DFT results

Task: estimate the SG4 result for BaPbCu₄O₄ (I4̄m2) (remark: doubtful: the cell and its end members may not have kept one structure).
Answer: ΔE_mix vs. I41/amd BaCu₂O₂ and I41/amd PbCu₂O₂ -7.197 meV/atom